a (111)-oriented cubic Pd3Lu surface [Pm-3m] (film 6.9 angstroms in thickness) was studied in GGA-PBEsol, where its mean distance to the closest neighbouring atom equals 2.800 Å, its separation of the film's two opposite outermost atomic planes equals 4.584 Å and its minimum atomic pair distance r_min equals 2.796 Å. A sheet of rhombohedral ReSTe [R3m] (1-layer-thick film) was studied in GGA-PBE (remark: doubtful: it includes the strain energy of another functional's geometry), where its ΔH_f equals 0.01 eV/atom. a (010)-oriented monoclinic Al2B2N3P surface [Cm] (film 4.0 angstroms in thickness) was studied in GGA-PBEsol, where its calculated minimum vertical band gap equals 0.668 eV. The (010) surface of C54 TiSi2 [Fddd] (6.2 Å film) was studied in GGA-PBEsol, where its work function equals 4.74 eV. Experimentally, TiSi2 (Fddd) has a work function of 4 eV (approximate mid-value of reported values).